Simulation summary

According to r2SCAN+rVV10+SOC, Pt3BiSb2 (platinum bismuth antimonide) (space group Cmcm) has a near-Fermi-level density of states (DOS, window half-width ≈ 0.4 eV) of 0.451 states/eV per atom.
According to HSE06+D3(BJ), VSeS (space group Pm) has a computed bandgap energy of 0.00 eV.
According to HSE, CsInBiH (cesium indium bismuth hydride) (space group P3m1) ((0001)-plane biaxial strain: -1%) (remark: doubtful) has a computed minimum direct band gap of 0.562 eV.
According to LDA, CSe2 (space group Pa-3) has an electron effective mass of 1.38 mₑ.
At the GGA-PBEsol level, MgNiSn2O6 (magnesium nickel tin oxide) (space group R3) (ferromagnetic (10-10) sheets with alternating magnetization) shows a largest atomic spin magnetic moment of 1.561 Bohr magnetons and a total energy minus that of the run with ferromagnetic starting moments of -3.49 meV per Ni atom.
According to LDA, intermetallic Co4Ga (space group I4/m) ((001)-plane biaxial strain: -3.6%) has a cell volume per atom of 10.1 A^3/atom.
At the r²SCAN level, intermetallic Cu4Al (space group P213) (under biaxial strain of +2% in the (110) plane, other dimensions fixed) shows a computed bandgap energy of 0.00 eV.
At the GFN1-xTB (tight binding) level, SiSn (space group P63mc) shows a relative energy vs. the P3m1 polymorph of 68.42 meV per atom.
According to SevenNet-0 (machine-learned potential), Na3AuTe2 (sodium gold telluride) (space group I4132) has a cell volume per atom of 32.5 A^3/atom.
According to MS-B86bl, TiC (titanium carbide) (space group P63/mmc) has a computed bandgap energy of 0.00 eV.
According to MVS, Mg2Hg2SSe3 (space group P3m1) has an electron effective mass of 0.17 mₑ.
According to rVV10, C12H10S2 (space group P21/c) has a cell volume per atom of 11.0 A^3/atom.
According to BLYP, Sc2PbZrO6 (scandium lead zirconium oxide) (space group R3) has an electron effective mass of 1.55 mₑ.
At the LDA level, WOBr4 (space group I4) (remark: doubtful) shows a reciprocal of the direction-averaged inverse hole effective mass of 0.415 mₑ.
At the SevenNet-0 (machine-learned potential) level, HfMn2Sb2 (hafnium manganese antimonide) (space group I4/mmm) shows a cell volume per atom of 19.4 A^3/atom.
At the PBEsol+SOC level, CsRbWO4 (cesium rubidium tungsten oxide) (space group I-4) (lattice fixed to that of CsRbOsO4) shows a computed bandgap energy of 4.45 eV.
At the GGA-PBEsol level, Rh3Ni2Cu (space group P3m1) shows a near-Fermi-level density of states (DOS, window half-width ≈ 0.2 eV) of 1.480 states/eV per atom, a DOS spin polarization near EF of -14.90 % and a largest atomic spin magnetic moment of 0.686 Bohr magnetons.
At the r²SCAN level, La2NiAgGe4 (lanthanum nickel silver germanide) (space group Amm2) (remark: doubtful: it includes the strain energy of another functional's geometry) shows an E_f of -0.67 eV/atom.
At the GGA-PBEsol level, NiRh2Ge3 (nickel rhodium germanide) (space group P-3m1) shows a cell volume per atom of 13.6 A^3/atom.
At the HSE level, SnHgCu2Se2S2 (space group Fmm2) (under biaxial strain of +1.6% in the (001) plane, other dimensions fixed) shows a computed minimum direct band gap of 0.519 eV.
At the GGA-PBEsol level, intermetallic ScAg5 (space group C2/m) ((010)-plane biaxial strain: -1%) shows a near-Fermi-level density of states (DOS, window half-width ≈ 0.2 eV) of 0.447 states/eV per atom, an elastic strain energy of 0.761 meV per atom and an avg. in-plane stress (+ = tension) of -0.799 GPa.
According to PET-OMAD-S (machine-learned potential), CdHg3MgSe5 (cadmium mercury magnesium selenide) (space group Imm2) (1.5 GPa) has a cell volume per atom of 27.3 A^3/atom.
At the AM05 level, CrRu5Si4 (chromium ruthenium silicide) (space group P4/mmm) (remark: not the ground state) shows a net spin moment of 0.20 μ_B/atom.
At the GGA-PBEsol level, intermetallic MnFe5Pd2 (space group Pmmm) ((001)-plane biaxial strain: -1%) shows a net spin moment of 2.20 μ_B/atom.
At the GGA-PBEsol level, Sr2SnS3 (space group C2/c) (remark: doubtful) shows an electron effective mass of 0.56 mₑ.
At the WC level, Pb2Hg6Se4Te3S (space group Fmm2) (remark: doubtful: it includes the strain energy of another functional's geometry) shows an E_f of -0.20 eV/atom.
According to optB88-vdW, Ti2Pd3NiGe3 (titanium palladium nickel germanide) (space group Amm2) ((001)-plane biaxial strain: +3%) has a near-Fermi-level density of states (DOS, window half-width ≈ 0.2 eV) of 0.987 states/eV per atom.
At the LDA level, Pb3HgS4 (space group P4/mmm) shows a near-Fermi-level density of states (DOS, window half-width ≈ 0.2 eV) of 0.077 states/eV per atom.
According to r2SCAN+rVV10, BaAs2H8 (space group C2/m) has a computed minimum direct band gap of 2.004 eV.
At the HSE level, Cd2InTaO6 (cadmium indium tantalum oxide) (space group R3) (lattice fixed to that of Mn2InTaO6) shows a computed bandgap energy of 4.11 eV.
At the optB88-vdW level, intermetallic CdY (space group Pm-3m) (lattice fixed to that of ZnY) shows a B0 of 106 GPa.
At the r²SCAN level, intermetallic Nb2CoIr (space group Pmn21) shows a near-Fermi-level density of states (DOS, window half-width ≈ 0.2 eV) of 0.545 states/eV per atom.